Simulation summary

[AMSET (on r2SCAN's bands)] K₃NaTe₂O₆ [P3̄]: mobility of electrons in the photodiode = 5.1 cm²/(V s), mobility of holes in the photodiode = 0.3 cm²/(V s)
[AMSET (on r2SCAN's bands)] CdMg₂Te₃ [P3m1], wavelength: 355, thickness: 2000, diameter: 80, bias: 5, gap: HSE06, bands: semilocal: mobility of electrons in the photodiode = 253.2 cm²/(V s), mobility of holes in the photodiode = 44.3 cm²/(V s)
[AMSET (on r2SCAN's bands)] SnTh₃O₈ [Pca2₁], wavelength: 248, thickness: 2000, diameter: 80, bias: 5, gap: HSE06, bands: semilocal: mobility of electrons in the photodiode = 63.7 cm²/(V s), mobility of holes in the photodiode = 3.7 cm²/(V s)
[AMSET (on r2SCAN's bands)] Zn₄BaSe₅ [P4̄m2], wavelength: 355, thickness: 2000, diameter: 80, bias: 5, gap: HSE06, bands: semilocal: mobility of electrons in the photodiode = 28.5 cm²/(V s), mobility of holes in the photodiode = 14.4 cm²/(V s)
[AMSET (on r2SCAN's bands)] calcium hafnium sulfide [Pnma], wavelength: 355, thickness: 2000, diameter: 80, bias: 5, gap: HSE06, bands: semilocal: mobility of electrons in the photodiode = 29.0 cm²/(V s), mobility of holes in the photodiode = 35.7 cm²/(V s)
[AMSET (on r2SCAN's bands)] InSiSe₃ [R3̄], wavelength: 470, thickness: 400, diameter: 20, bias: 0.8, gap: HSE06, bands: semilocal: mobility of electrons in the photodiode = 241.6 cm²/(V s), mobility of holes in the photodiode = 23.5 cm²/(V s)
[AMSET (on r2SCAN's bands)] SnAl₂MgAs₄ [I4̄], wavelength: 670, thickness: 2500, diameter: 30, bias: 5, gap: HSE06, bands: semilocal: mobility of electrons in the photodiode = 900.8 cm²/(V s), mobility of holes in the photodiode = 132.3 cm²/(V s)
[AMSET (on r2SCAN's bands)] Sn₂MgO₅ [Cmcm], wavelength: 266, thickness: 1000, diameter: 30, bias: 2, gap: HSE06, bands: semilocal: mobility of electrons in the photodiode = 170.3 cm²/(V s), mobility of holes in the photodiode = 9.5 cm²/(V s)